When monoclinic Cu2HgGeTe3S (Cm, No. 8) is calculated with PBEsol, the reflectance at 589 nm is 33.81 %, the real part of the complex refractive index at 589 nm is 3.251, the k (589 nm) is 1.256, the real part of the complex refractive index at 193 nm is 1.486 and the k (193 nm) is 2.094. We ran HLE16 on monoclinic ordered GeSe0.25Te0.5S0.25 (Cm, No. 8) and found that its reflectance at 589 nm is 63.03 %, its k (589 nm) is 4.294, its real part of the complex refractive index at 193 nm is 1.135 and its k (193 nm) is 1.826. When an I(Cl) center (site 1 of 2) in tetragonal Cs2NiBrCl5 (I4mm, No. 107) (x_I = 5%) is calculated with r2SCAN (remark: doubtful), the reflectance at 589 nm is 8.065 % and the real part of the complex refractive index at 589 nm is 1.433. When IrSn2Pb2 (Pnc2) is calculated with r2SCAN, the reflectance at 589 nm is 61.02 %, the real part of the complex refractive index at 193 nm is 0.813 and the k (193 nm) is 2.218. When cubic CoNi3Mn4 (Im-3m, No. 229) is calculated with r2SCAN, the reflectance at 589 nm is 48.64 %, the real part of the complex refractive index at 589 nm is 2.987, the k (589 nm) is 2.715, the real part of the complex refractive index at 193 nm is 0.900 and the k (193 nm) is 1.799. When LaPd4Al3 (C2/m) is calculated with rSCAN, the reflectance at 589 nm is 67.96 %, the real part of the complex refractive index at 589 nm is 1.231, the k (589 nm) is 3.223, the real part of the complex refractive index at 193 nm is 1.477 and the k (193 nm) is 1.633. We ran PBEsol on ScNiCuSn (F-43m) and found that its reflectance at 589 nm is 48.29 %, its k (589 nm) is 2.680, its real part of the complex refractive index at 193 nm is 1.481 and its k (193 nm) is 2.510. We ran PBEsol on a Va(Ge)⁰ center in tetragonal FeGe2 (iron digermanide) (P4_2/mnm, No. 136) (simulation box of 24 atoms) (remark: doubtful: the moment doesn't fit the electron count, so bands are partly filled on this k-mesh) and found that its reflectance at 589 nm is 43.70 %, its real part of the complex refractive index at 589 nm is 4.262, its k (589 nm) is 1.610, its real part of the complex refractive index at 193 nm is 1.020 and its k (193 nm) is 2.421. When monoclinic SrP3 (C2/m, No. 12) is calculated with PBEsol, the reflectance at 589 nm is 40.15 %, the real part of the complex refractive index at 589 nm is 4.111, the k (589 nm) is 1.162, the real part of the complex refractive index at 193 nm is 1.716 and the k (193 nm) is 2.475. When Pt2CoAl3 (P4/mmm) is calculated with r2SCAN, the reflectance at 589 nm is 45.70 %, the real part of the complex refractive index at 589 nm is 2.911, the k (589 nm) is 2.480, the real part of the complex refractive index at 193 nm is 2.306 and the k (193 nm) is 1.784. We ran PBEsol on Sb substituting for Hg in HgTe (F-43m) (6.25% Sb) (remark: doubtful: the k-mesh, or the interpolation on it, may be too coarse) and found that its reflectance at 589 nm is 35.37 %, its real part of the complex refractive index at 589 nm is 3.279 and its k (589 nm) is 1.409. When δ-vanadium nitride is calculated with PBEsol (remark: doubtful: two programs disagree under PBEsol), the reflectance at 589 nm is 82.14 %, the k (589 nm) is 3.894 and the k (193 nm) is 2.457. When tetragonal Y3AuZn2 (P4/mmm, No. 123) is calculated with PBEsol, the reflectance at 589 nm is 57.26 %, the real part of the complex refractive index at 589 nm is 2.498, the k (589 nm) is 3.337, the real part of the complex refractive index at 193 nm is 1.518 and the k (193 nm) is 2.097. We ran mTASK on a Ge(O) center in rutile tin dioxide (P4_2/mnm, No. 136) (x_Ge = 25%) and found that its reflectance at 589 nm is 30.24 %, its k (589 nm) is 1.435, its real part of the complex refractive index at 193 nm is 1.637 and its k (193 nm) is 1.026. When hexagonal WPt3 (P6_3/mmc, No. 194) is calculated with r2SCAN, the reflectance at 589 nm is 59.34 %, the real part of the complex refractive index at 589 nm is 4.195, the k (589 nm) is 3.779, the real part of the complex refractive index at 193 nm is 1.387 and the k (193 nm) is 2.141. We ran PBEsol on rhombohedral In3Ga3PAs5 (R3, No. 146) and found that its reflectance at 589 nm is 39.94 %, its real part of the complex refractive index at 589 nm is 4.298, its k (589 nm) is 0.744, its real part of the complex refractive index at 193 nm is 1.040 and its k (193 nm) is 2.405.